DFT results

- triclinic BiNbO4, Pt_Bi (7-fold site), 25% Pt: LDA net spin magnetisation per cell 0.999 μ_B, largest on-site spin moment 0.469 μ_B